DFT results

Formula; Space group; Case; Method; DOS within ~0.4 eV of EF [states/eV per atom]
Zr2Ta2WC5; C2/m; neutral H interstitial, 30-atom cell; r2SCAN; 0.281